DFT results

When the band of the Si-H stretch of SiH bonded to three Si (3 modes per cell) at the reacting site before the step SiHCl3(g) → SiHCl2* + Cl* (at two bonded surface atoms (bare Si and bare Si)) on otherwise H-covered Si(110) (1.3 nm² cell) is calculated with GGA-PBEsol (remark: not checked against measurements; rough, from few k-points), the absolute IR intensity A per cell (E ∥ surface, both directions summed) is 190 km/mol.
When the band of the bend of OH bonded to Hf (one mode per cell) at the reacting site before the step O-H* + SiMe2(NMe2)2 → O-SiMe2(NMe2)* + HNMe2 on hydroxylated ($\bar{1}$11) surface of monoclinic HfO$_2$ with 2.3 terminal OH/nm² and 2.3 bridging OH/nm² (1.3 nm² cell) is calculated with GGA-PBEsol (remark: not checked against measurements; rough, from few k-points), the absolute IR intensity A per cell (E ∥ surface, both directions summed) is 86 km/mol.